Computed values

amorphous In-Ga-Zn oxide (In:Ga:Zn = 2:1:1), metal atom (of those within 4 Å) whose 1s level changes most at an O vacancy (charge +2); LAK on r²SCAN geometries (remark: such values missed their lab check, which had only other elements; a learned potential made the glass; some sites include a lasting rearrangement of the glass); average absolute ¹¹⁵In quadrupole coupling constant C_Q over 13 sites occupied by In 297 MHz; lower end of the range of ¹¹⁵In C_Q magnitudes at 13 indium sites 163 MHz; ¹¹⁵In C_Q magnitude (max. of 13 In sites) 460 MHz; ¹¹⁵In C_Q magnitude std. dev. (1σ, 13 In sites) 102 MHz; unsigned ¹¹⁵In QCC (C_Q), avg. of the 6 sites with In–O CN of 4 319 MHz; unsigned ¹¹⁵In QCC (C_Q), avg. of the 5 sites with In–O CN of 5 293 MHz
a-InGaZnO (In:Ga:Zn = 10:1:1), metal with a share of the trapped electrons at an O vacancy (charge 0); LAK on r²SCAN geometries (remark: such values missed their lab check, which had only other elements; a learned potential made the glass; most sites may ionize in a larger cell; some sites include a lasting rearrangement of the glass); unsigned ¹¹⁵In QCC (C_Q), avg. of the 9 sites with In–O CN of 5 162 MHz
amorphous InGaZnO4 of low density (5.24 g/cm³), metal with a share of the trapped electrons at an O vacancy (charge 0); LAK on r²SCAN geometries (remark: such values missed their lab check, which had only other elements; a learned potential made the glass; some sites include a lasting rearrangement of the glass); average absolute ¹¹⁵In quadrupole coupling constant C_Q over 19 sites occupied by In 331 MHz; lower end of the range of ¹¹⁵In C_Q magnitudes at 19 indium sites 173 MHz; ¹¹⁵In C_Q magnitude (max. of 19 In sites) 511 MHz; ¹¹⁵In C_Q magnitude std. dev. (1σ, 19 In sites) 81 MHz; unsigned ¹¹⁵In QCC (C_Q), avg. of the 9 sites with In–O CN of 3 360 MHz; unsigned ¹¹⁵In QCC (C_Q), avg. of the 9 sites with In–O CN of 4 283 MHz
amorphous In-Ga-Zn oxide (In:Ga:Zn = 3:1:2), metal atom (of those within 4 Å) whose 1s level changes most at an O vacancy (charge +2); HSE06 on r²SCAN geometries (remark: such values missed their lab check, which had only other elements; a learned potential made the glass; some sites include a lasting rearrangement of the glass); average absolute ¹¹⁵In quadrupole coupling constant C_Q over 12 sites occupied by In 309 MHz; lower end of the range of ¹¹⁵In C_Q magnitudes at 12 indium sites 179 MHz; ¹¹⁵In C_Q magnitude (max. of 12 In sites) 432 MHz; ¹¹⁵In C_Q magnitude std. dev. (1σ, 12 In sites) 83 MHz; unsigned ¹¹⁵In QCC (C_Q), avg. of the 4 sites with In–O CN of 4 287 MHz; unsigned ¹¹⁵In QCC (C_Q), avg. of the 8 sites with In–O CN of 5 320 MHz
a-InGaZnO (In:Ga:Zn = 4:2:3), nearest metal to an H on metal at interstitial H (charge -1); LAK on r²SCAN geometries (remark: such values missed their lab check, which had only other elements; a learned potential made the glass; some sites include a lasting rearrangement of the glass; most sites probably have a lower form); average absolute ¹¹⁵In quadrupole coupling constant C_Q over 14 sites occupied by In 239 MHz; lower end of the range of ¹¹⁵In C_Q magnitudes at 14 indium sites 87 MHz; ¹¹⁵In C_Q magnitude (max. of 14 In sites) 430 MHz; ¹¹⁵In C_Q magnitude std. dev. (1σ, 14 In sites) 100 MHz; size of the quadrupole coupling C_Q of ¹¹⁵In (mean over the 6 sites where it's bonded to 4 O and 1 H) 298 MHz; size of the quadrupole coupling C_Q of ¹¹⁵In (mean over the 8 sites where it's bonded to 5 O and 1 H) 195 MHz
a-InGaZnO (In:Ga:Zn = 1:1:2), metal with a share of the trapped electrons at interstitial H (charge -1; with two electrons trapped on metals); HSE06 on r²SCAN geometries (remark: such values missed their lab check, which had only other elements; a learned potential made the glass; some sites may ionize in a larger cell; some sites aren't minima in HSE06; most sites include a lasting rearrangement of the glass; most sites are probably less stable than at charge +1); average absolute ¹¹⁵In quadrupole coupling constant C_Q over 20 sites occupied by In 317 MHz; lower end of the range of ¹¹⁵In C_Q magnitudes at 20 indium sites 106 MHz; ¹¹⁵In C_Q magnitude (max. of 20 In sites) 438 MHz; ¹¹⁵In C_Q magnitude std. dev. (1σ, 20 In sites) 100 MHz; unsigned ¹¹⁵In QCC (C_Q), avg. of the 8 sites with In–O CN of 3 348 MHz; unsigned ¹¹⁵In QCC (C_Q), avg. of the 9 sites with In–O CN of 4 330 MHz
a-InGaZnO (In:Ga:Zn = 1:3:2), metal with a share of the trapped electrons at an O vacancy holding one H (charge -1; with two electrons trapped on metals); LAK on r²SCAN geometries (remark: such values missed their lab check, which had only other elements; a learned potential made the glass; some sites may ionize in a larger cell; some sites include a lasting rearrangement of the glass; most sites are probably less stable than at charge +1); average absolute ¹¹⁵In quadrupole coupling constant C_Q over 10 sites occupied by In 346 MHz; lower end of the range of ¹¹⁵In C_Q magnitudes at 10 indium sites 164 MHz; ¹¹⁵In C_Q magnitude (max. of 10 In sites) 520 MHz; ¹¹⁵In C_Q magnitude std. dev. (1σ, 10 In sites) 115 MHz; unsigned ¹¹⁵In QCC (C_Q), avg. of the 3 sites with In–O CN of 3 415 MHz; unsigned ¹¹⁵In QCC (C_Q), avg. of the 7 sites with In–O CN of 4 316 MHz
amorphous In-Ga oxide (In:Ga = 1:1), metal with a share of the trapped electrons at an O vacancy holding one H (charge -1; with two electrons trapped on metals); HSE06 on r²SCAN geometries (remark: such values missed their lab check, which had only other elements; a learned potential made the glass; some sites may ionize in a larger cell; most sites are probably less stable than at charge +1); average absolute ¹¹⁵In quadrupole coupling constant C_Q over 13 sites occupied by In 305 MHz; lower end of the range of ¹¹⁵In C_Q magnitudes at 13 indium sites 135 MHz; ¹¹⁵In C_Q magnitude (max. of 13 In sites) 532 MHz; ¹¹⁵In C_Q magnitude std. dev. (1σ, 13 In sites) 117 MHz; unsigned ¹¹⁵In QCC (C_Q), avg. of the 4 sites with In–O CN of 4 281 MHz; unsigned ¹¹⁵In QCC (C_Q), avg. of the 4 sites with In–O CN of 5 206 MHz